Simulation summary

layered hexagonal GaN alloyed with Li and Hf (12.5% and 25% of the cation sublattice, respectively), flat layers imposed, zero pressure, one Ga30Hf12Li6N48 SQS
functional: r2SCAN meta-GGA
remark: not checked against measurements
ΔE vs. wurtzite (B4): 154.6 meV per formula unit